Calculated properties

Within r2SCAN+D3(BJ), Ru substituting for Ta in M-YTaO4 [C2/c] (1 in 4) is found to have a total spin magnetic moment of the cell of 3 Bohr magnetons and a largest on-site spin moment of 1.626 Bohr magnetons.
Within r2SCAN, a Se_Cl center in trigonal SnYCsCl6 [P312] (16.7% Se) is found to have a total spin magnetic moment of the cell of 1 Bohr magnetons and a largest on-site spin moment of 0.255 Bohr magnetons.
Within WC, Br substituting for Mg in MgC2 [P42/mnm] (1 in 16) is found to have a total spin magnetic moment of the cell of 1 Bohr magnetons and a largest on-site spin moment of 0.387 Bohr magnetons.
Within LDA, N substituting for O (1-fold site) in Sn3PO4F3 [P1] (1 in 12) is found to have a total spin magnetic moment of the cell of 1 Bohr magnetons and a largest on-site spin moment of 0.452 Bohr magnetons.
A neutral P_Ga center (site 1 of 2) in famatinite-type Ga3InP4 (32-atom cell) was studied in optPBE-vdW (remark: doubtful), where its total spin magnetic moment of the cell equals 0.219 Bohr magnetons and its largest on-site spin moment equals 0.027 Bohr magnetons.
V substituting for Ga in α-Ga2O3 [R-3c] (1 in 16) was studied in EV93, where its total spin magnetic moment of the cell equals 1.999 Bohr magnetons and its largest on-site spin moment equals 1.844 Bohr magnetons.
Within r2SCAN, a neutral V_Cl center (site 6 of 8) in orthorhombic W6PCl17 [Imm2] (24-atom cell) is found to have a total spin magnetic moment of the cell of 1 Bohr magnetons and a largest on-site spin moment of 0.668 Bohr magnetons.
V substituting for In in rock-salt InN [Fm-3m] (1 in 16) was studied in r2SCAN, where its total spin magnetic moment of the cell equals 1.984 Bohr magnetons and its largest on-site spin moment equals 1.831 Bohr magnetons.
A Bi_S center (site 2 of 3) in orthorhombic Zn3HgS4 [Pmn2_1] (1 in 16) was studied in PBEsol, where its total spin magnetic moment of the cell equals 0.991 Bohr magnetons and its largest on-site spin moment equals 0.197 Bohr magnetons.
Within r2SCAN, a neutral Cu_i center in orthorhombic Al2SnO4 [Ama2] (42-atom cell) is found to have a total spin magnetic moment of the cell of 1 Bohr magnetons and a largest on-site spin moment of 0.159 Bohr magnetons.
A Sc_Hf center in tetragonal Hf2Ba3O7 [I4/mmm] (1 in 4) was studied in PBEsol+U (remark: doubtful), where its total spin magnetic moment of the cell equals 1 Bohr magnetons.
Within PBEsol, a S_O center (site 4 of 6) in monoclinic RuLaCa2O6 [Pc] (1 in 24) (remark: not the ground state) is found to have a total spin magnetic moment of the cell of 12 Bohr magnetons and a largest on-site spin moment of 1.648 Bohr magnetons.
Within LDA, an Ir_Cd center in wurtzite CdS [P6_3mc] (1 in 18) is found to have a total spin magnetic moment of the cell of 3 Bohr magnetons and a largest on-site spin moment of 1.653 Bohr magnetons.
Within MS-PBEl, Ag substituting for Sr in Sr3ScRhO6 [R-3c] (1 in 12) is found to have a total spin magnetic moment of the cell of 0.999 Bohr magnetons and a largest on-site spin moment of 0.157 Bohr magnetons.
A N_S center (site 2 of 7) in triclinic SnPt3SeS7 [P1] (1 in 28) was studied in PBEsol, where its total spin magnetic moment of the cell equals 1 Bohr magnetons and its largest on-site spin moment equals 0.741 Bohr magnetons.
Within rVV10, a neutral V_I center (site 4 of 6) in monoclinic AlInI4 [P2_1/m] (24-atom cell) is found to have a total spin magnetic moment of the cell of 1 Bohr magnetons and a largest on-site spin moment of 0.285 Bohr magnetons.
A Ti_Bi center in cubic Bi4Ge3O12 [I-43d] (1 in 8) was studied in r2SCAN, where its total spin magnetic moment of the cell equals 1 Bohr magnetons and its largest on-site spin moment equals 0.694 Bohr magnetons.
A Rh_Mg center in CaIrO3-type MgSiO3 (1 in 12) was studied in r2SCAN, where its total spin magnetic moment of the cell equals 1 Bohr magnetons and its largest on-site spin moment equals 0.706 Bohr magnetons.
Within r2SCAN+rVV10, a neutral Sn vacancy (site 3 of 6) in Sn6GeSi5 [P3m1] (36-atom cell) (remark: doubtful) is found to have a total spin magnetic moment of the cell of 0.081 Bohr magnetons.
Within OFR2, Au substituting for Cd (site 4 of 4) in Cd4ZnS4Te [R3m] (1 in 16) (remark: doubtful) is found to have a total spin magnetic moment of the cell of 0.212 Bohr magnetons and a largest on-site spin moment of 0.021 Bohr magnetons.
Within r2SCAN, a neutral Cl vacancy in Rb2LiCoCl6 [P-3m1] (30-atom cell) is found to have a total spin magnetic moment of the cell of 9 Bohr magnetons and a largest on-site spin moment of 2.833 Bohr magnetons.
Within PBEsol, a Cu_Mg center in LiNbO3-type TiMgO3 [R3c] (1 in 8) is found to have a total spin magnetic moment of the cell of 1 Bohr magnetons and a largest on-site spin moment of 0.595 Bohr magnetons.
Within r2SCAN+rVV10, a neutral V_Na center in monoclinic MnNaSi2O6 [C2/c] (40-atom cell) is found to have a total spin magnetic moment of the cell of 15 Bohr magnetons and a largest on-site spin moment of 3.443 Bohr magnetons.
Within r2SCAN, a neutral Te_i center in trigonal MnRaTeO6 [P312] (27-atom cell) is found to have a total spin magnetic moment of the cell of 9 Bohr magnetons and a largest on-site spin moment of 2.729 Bohr magnetons.